Calculated properties

With LDA, we obtain for the Ta-Cu-Au compound Ta8CuAu3 [#47] (compare: mixture) a calculated LDA band gap of 0.00 eV.
Calculations on La4CuSb4 (lanthanum copper antimonide) [#215] (compare: mixture) with LDA yield a calculated LDA band gap of 0.00 eV.
With LDA, we obtain for the Li-In compound Li2In [#191] (compare: structure) a calculated LDA band gap of 0.00 eV.
With LDA, we obtain for La2MgSi2 (lanthanum magnesium silicide) [#127] (compare: mixture) a calculated LDA band gap of 0.00 eV.